compound	theory	remark	activation barrier from the adsorbed reactant [eV]	energy of the transition state relative to the gas-phase reactant [eV]
reaction AlH(N(CH3)2)2* → Al(N(CH3)2)2* + H* on Al-terminated NiAl(100)	rev-vdW-DF2	this method missed its lab check	0.53	-2.91
decomposition of adsorbed SiF3N(CH3)2 to adsorbed N(CH3)2 and adsorbed SiF3 on Si/Ti-terminated Ti5Si3(0001)	rev-vdW-DF2	this method missed its lab check; the program warned about an electronic state	0.53	-1.57